DFT results

1. WSnO₅ (space group Cm), P = 2.5 GPa: r²SCAN directionally averaged hole effective mass (harmonic mean) 5.080 m0
2. Zr₂SrBaO₆ (space group P4/mmm), (001) biaxial strain, ε = +3%: PET-MAD-S 1.6 (machine-learned potential) cell volume per atom 15.2 A^3/atom
3. Zr4Nb3N7 (space group C2/m): GGA-PBEsol D(E) averaged from about 0.4 eV below to about 0.4 eV above EF 0.363 states/eV per atom
4. WSSe, sheet, +0.8% biaxial strain in its plane: LAK directionally averaged hole effective mass (harmonic mean) 2.123 m0, strain-induced change in total energy 1.985 meV atom⁻¹, average in-plane stress (tensile positive) 1.313 N/m